Calculated properties

We ran PET-OMat-S (machine-learned potential) on quaternary Heusler GaCoFeCr (space group F-43m, cubic) and found that its average volume per atom is 11.6 Å³ per atom. When TlLi2AsBr6 (space group R-3, rhombohedral) is calculated with PBEsol, the c13 is 8.54 GPa, the c33 is 22.38 GPa, the c44 is 6.94 GPa, the Voigt-Reuss-Hill Poisson ratio ν_VRH is 0.266, the vL (polycrystal) is 2.527 km s⁻¹ and the vt (polycrystal) is 1.426 km s⁻¹. We ran PBEsol on MoPd4 (space group R-3m) (+0.75% biaxial strain in the (0001) plane) and found that its theoretical energy gap is 0.00 eV. We ran PBEsol0 on Rb3BAs2 (space group C2/c) and found that its lowest ω_opt(Γ) (< 0 if imaginary) is 43.92 cm⁻¹. We ran LDA on MgBaAs2 (space group P-6m2, hexagonal) and found that its theoretical energy gap is 0.00 eV. When Cd4Zn2Te5Se (space group Cm, monoclinic) is calculated with BLYP, the harmonic average of the effective mass of holes over crystal directions is 0.170 m_0. We ran PET-OMat-S (machine-learned potential) on Sc9Ni2Pd (space group Immm) and found that its VRH shear modulus G is 32.34 GPa, its Young's modulus (Voigt–Reuss–Hill average) is 82.80 GPa, its highest phonon frequency at q = 0 for the cell used in the calculation is 242.6 cm⁻¹, its mixing energy relative to Sc3Ni and Sc3Pd in the Immm structure is 5.621 meV atom⁻¹, its Voigt-Reuss-Hill Poisson ratio ν_VRH is 0.280 and its vL (polycrystal) is 4.994 km s⁻¹. When ordered MoS1.25Se0.75 (space group P3m1, trigonal) is calculated with LDA (remark: doubtful: it includes the strain energy of another functional's geometry), the formation enthalpy is -0.91 eV atom⁻¹.